Simulation summary

formula	symmetry	system	functional	result
NiTe	P6₃/mmc	with the lattice vectors of PdTe	r²SCAN	magnetic moment 0.1 μB per atom
Cu2Al3	P-3m1	-2% biaxial strain in the (0001) plane	rVV10	density of states within about 0.2 eV of the Fermi level 0.277 states/eV per atom; energy relative to the unstrained cell 9.416 meV/atom; mean in-plane stress, positive in tension -5.045 GPa